DFT results

PBEsol gives the (001) surface of YNbSi (space group I4/mmm, tetragonal) (thickness t = 15.5 Å) a density of states within about 0.2 eV of the Fermi level of 0.851 states/eV per atom. PBEsol gives a (10-10) film of Mg<sub>2</sub>Eu (thickness of about 11 Å, with substitution of the outermost Eu by Sr) (remark: doubtful) a density of states within about 0.2 eV of the Fermi level of 1.080 states/eV per atom. rVV10 predicts that a sheet of Hf<sub>2</sub>VS<sub>4</sub>Se<sub>2</sub> (space group C2/m, monoclinic) (1-layer-thick film) has a density of states within about 0.2 eV of the Fermi level of 0.469 states/eV per atom, a spin polarisation near the Fermi level of 89.20 % and a largest spin moment on one atom of 1.102 μB. r²SCAN gives the (110) surface of Zr4AgZn (space group P4/mmm) (4.6 Å film) a density of states within about 0.2 eV of the Fermi level of 1.303 states/eV per atom.